First-principles data

PBE0 predicts that TlAlTi2S6 in Pmm2 has a computed electronic band gap of 2.55 eV.